CaMn2C2 (I4/mmm) was studied in DFT-r2SCAN, where its principal component of the electric field gradient at the calcium site equals -2.60 ×10²¹ V/m², its asymmetry parameter of the electric field gradient at Ca equals 0.00, its modulus of the calcium nuclear quadrupole coupling e²Qq/h equals 2.56 MHz, its frequency of the uppermost Ca NQR line equals 0.549 MHz, its principal component of the electric field gradient at the manganese site equals 5.93 ×10²¹ V/m² and its asymmetry parameter of the electric field gradient at Mn equals 0.00. Within r2SCAN+rVV10, Na3MgIn3I8 (R-3m) is found to have a principal component of the electric field gradient at the sodium site of 0.159 ×10²¹ V/m², an asymmetry parameter of the electric field gradient at Na of 0.45, a modulus of the sodium nuclear quadrupole coupling e²Qq/h of 0.399 MHz, a frequency of the uppermost Na NQR line of 0.206 MHz, a principal component of the electric field gradient at the magnesium site of 0.019 ×10²¹ V/m² and an asymmetry parameter of the electric field gradient at Mg of 0.00. BaB6 (Pm-3m) was studied in DFT-r2SCAN, where its principal component of the electric field gradient at the barium site equals 0.00 ×10²¹ V/m², its principal component of the electric field gradient at the boron site equals -0.91 ×10²¹ V/m², its asymmetry parameter of the electric field gradient at B equals 0.00, its modulus of the boron nuclear quadrupole coupling e²Qq/h equals 0.894 MHz and its frequency of the uppermost B NQR line equals 0.447 MHz. K2LiFeH6 (No. 164) was studied in DFT-r2SCAN, where its principal component of the electric field gradient at the potassium site equals 2.26 ×10²¹ V/m², its asymmetry parameter of the electric field gradient at K equals 0.18, its modulus of the potassium nuclear quadrupole coupling e²Qq/h equals 3.30 MHz, its frequency of the uppermost K NQR line equals 1.66 MHz, its principal component of the electric field gradient at the lithium site equals -0.32 ×10²¹ V/m² and its asymmetry parameter of the electric field gradient at Li equals 0.05. Within DFT-r2SCAN, Ni3Ga (Pm-3m) is found to have a principal component of the electric field gradient at the nickel site of -1.82 ×10²¹ V/m², an asymmetry parameter of the electric field gradient at Ni of 0.00, a modulus of the nickel nuclear quadrupole coupling e²Qq/h of 7.15 MHz, a frequency of the uppermost Ni NQR line of 3.57 MHz and a principal component of the electric field gradient at the gallium site of 0.00 ×10²¹ V/m². NbIr5 (No. 65) was studied in DFT-r2SCAN, where its principal component of the electric field gradient at the niobium site equals 2.97 ×10²¹ V/m², its asymmetry parameter of the electric field gradient at Nb equals 0.21, its modulus of the niobium nuclear quadrupole coupling e²Qq/h equals 23.0 MHz and its frequency of the uppermost Nb NQR line equals 3.82 MHz. Within DFT-r2SCAN, Cs2PtHg (P-3m1) is found to have a principal component of the electric field gradient at the cesium site of 7.37 ×10²¹ V/m², an asymmetry parameter of the electric field gradient at Cs of 0.00, a modulus of the cesium nuclear quadrupole coupling e²Qq/h of 0.611 MHz and a frequency of the uppermost Cs NQR line of 0.131 MHz. Tl3Y2PuTe6 (No. 12) was studied in r2SCAN+rVV10, where its principal component of the electric field gradient at the yttrium site equals 0.22 ×10²¹ V/m² and its asymmetry parameter of the electric field gradient at Y equals 0.65. ZrSn2O6 (P-31m) was studied in DFT-r2SCAN, where its principal component of the electric field gradient at the zirconium site equals 0.38 ×10²¹ V/m², its asymmetry parameter of the electric field gradient at Zr equals 0.00, its modulus of the zirconium nuclear quadrupole coupling e²Qq/h equals 1.62 MHz, its frequency of the uppermost Zr NQR line equals 0.487 MHz, its principal component of the electric field gradient at the tin site equals 4.59 ×10²¹ V/m² and its asymmetry parameter of the electric field gradient at Sn equals 0.00. Within DFT-r2SCAN, Hf3Pd2Si3 (No. 63) is found to have a principal component of the electric field gradient at the palladium site of -1.97 ×10²¹ V/m², an asymmetry parameter of the electric field gradient at Pd of 0.45, a modulus of the palladium nuclear quadrupole coupling e²Qq/h of 31.4 MHz and a frequency of the uppermost Pd NQR line of 9.10 MHz. Within r2SCAN+U, CoV2O6 (C2/c) is found to have a principal component of the electric field gradient at the cobalt site of 7.69 ×10²¹ V/m², an asymmetry parameter of the electric field gradient at Co of 0.83, a modulus of the cobalt nuclear quadrupole coupling e²Qq/h of 78.1 MHz, a frequency of the uppermost Co NQR line of 15.5 MHz, a principal component of the electric field gradient at the vanadium site of -3.84 ×10²¹ V/m² and an asymmetry parameter of the electric field gradient at V of 0.31. Within DFT-r2SCAN, Mg5Pt6Ge (Cmmm) is found to have a principal component of the electric field gradient at the germanium site of 1.02 ×10²¹ V/m², an asymmetry parameter of the electric field gradient at Ge of 0.44, a modulus of the germanium nuclear quadrupole coupling e²Qq/h of 4.83 MHz and a frequency of the uppermost Ge NQR line of 0.792 MHz.